Calculated properties

| compound | space group | theory | net magnetization [μB/atom] |
|---|---|---|---|
| MnV | Pm-3m | r²SCAN | 0.10 |